We ran ωB97X-D3(BJ) on the reactant complex of the gas-phase oxidative addition Rh(acac)(cod) + HI → RhH(acac)(cod)I (singlet; acac: acetylacetonate, cod: 1,5-cyclooctadiene) and found that its entropy relative to the separated reactants at 298 K and 1 bar is -140.7 J/(mol K) and its total Hirshfeld charge of the reactant 1 fragment is 0.12 e.

When a single gas-phase pair of neutral Mg and Si atoms (lowest electronic state found, relative to the separated-atom limit) is calculated with scalar-relativistic ωB97M-V (remark: not checked against measurements), the interaction energy at a separation of 2.4 Å is -0.748 eV.

We ran CCSD(T)//ωB97X-D3(BJ) on gaseous EtPO3H2 (name: ethylphosphonic acid) and found that its IP_vert is 10.99 eV.

We ran PBE0-D3(BJ) on r²SCAN+rVV10 geometries on the reaction Si-CH3 + H2 → Si-H + CH4 of one molecule with one Si-CH3 bond in methyl-terminated OSG (SiCOH) with Me/Si ≈ 0.67 (Si27C18O45H54 cell) (for one 1.84 Å Si–C bond selected for low transition-state energy, attacked Si coordinated by 3 O and 1 C, leaving C by 3 H and 1 Si, at 110°, 111° and 112° to the breaking bond) (remark: not checked against measurements; the glass is a bond-switching model) and found that its energy of the unreacted molecule adjacent to the bond vs. the isolated molecule and guest-free glass is -0.13 eV.

When the tetragonal (P42/nmc) phase of HfO2 doped with Lu on 12.5% of cation sites, with 3.12% of the O sites vacant for charge compensation (stress-free, Hf28Lu4O62 SQS supercell, one configuration) is calculated with HSE06 (remark: the same calculation in r2SCAN+rVV10 missed its lab check; the tetragonal cell is distorted, and is tetragonal only on average), the mean static dielectric constant at fixed strain is 24.7, the minimum principal static dielectric constant (clamped, constant strain) is 23.9, the intermediate principal low-frequency dielectric constant at constant strain, ionic plus electronic is 24.9 and the highest principal static relative permittivity at constant strain is 25.3.

We ran r²SCAN on r²SCAN+rVV10 geometries on the reaction Si-H + HF → Si-F + H2 of one molecule with one Si-H bond in amorphous Si36N22C28H54 (SiCN:H, [H] = 39 at.%) (one typical 1.47 Å Si–H bond, bonded neighbours: 1 H and 3 N for the target Si, 1 Si for the outgoing H) (remark: the same calculation in r2SCAN+rVV10 missed its lab check on reaction energies; the glass is a bond-switching model) and found that its reaction energy E_rxn (w.r.t. the isolated molecule and bare glass, by-product outgassed, negative if downhill) is -1.48 eV.

We ran r²SCAN ΔSCF on r²SCAN+rVV10 geometries on a surface Cu atom (bonded to H and 9 Cu, and to Al of the adsorbate; 0.1 Å above the adsorbate-free surface's top heavy atom; one of 2 alike) beside reacted AlH3(NMe3) (split into C3H11AlN (on Cu) and H (on Cu)) on clean Cu(111) (adsorbate coverage of 1.14 per nm²) (remark: its lab check passed, but had no case like this; other products may be lower) and found that its Cu 2p3/2 core-electron binding energy (CEBE) from E_F on a scale anchored to one measured line is 933.12 eV, its ΔE_B(Cu 2p3/2) relative to the substrate line is 0.31 eV, its Cu 2p3/2 core-level shift excluding final-state screening, relative to the same line of the substrate is 0.45 eV and its Cu 2p3/2 core-level shift from the substrate line (final-state part only) is -0.14 eV.

When SiHCl3 adsorbed on Si-terminated NiSi2(111) is calculated with optB88-vdW//rev-vdW-DF2 (remark: the same calculation in rev-vdW-DF2 missed its lab check), the adsorption energy, with more negative values meaning stronger binding is -0.50 eV and the formation energy relative to HCl(g), SiH4(g) and H2(g) is -3.00 eV.

We ran ωB97M-V/SMD//B3LYP-D4 on the intermediate in the aqueous oxidation of the Ga-P bond of GaCl2(H2O)-PH2 (a cluster model of GaP) by Br2 (3 further explicit waters, etchant at 1 mol/L, multistep oxidation; at this point: with the bond whole and no new group other than water on the metal after the oxidant has split) and found that its Wiberg bond order (WBO) of the gallium–phosphorus bond to the leaving group is 0.43, its IAO atomic charge at the Ga centre is 0.95 e and its IAO-derived partial atomic charge on the P being displaced is 0.39 e.

When wurtzite GaN with Lu on 33.3% of the cation sites ((0001) film at -2% biaxial strain, one quasi-random Ga32Lu16N48 cell) is calculated with r²SCAN+rVV10 (remark: not checked against measurements), the thickness-mode electromechanical coupling coefficient kt² is 4.6 %.

When the surface reaction CH3NC_ads → CH2NC_ads + H_ads on single-crystal Ni(111) is calculated with r²SCAN+rVV10//rev-vdW-DF2 (remark: the same calculation in rev-vdW-DF2 missed its lab check), the activation energy from the adsorbed reactant is 1.07 eV.

When a F atom occupying an O lattice site in alpha-Al2O3 [R-3c, #167] (charge +1, C2 symmetry, atom: the defect's F, with 4 Al as neighbours) is calculated with HSE06 at r²SCAN's lattice, the Einstein wavenumber ν̃_E in the stiffest direction with the remaining atoms held fixed is 401 cm⁻¹.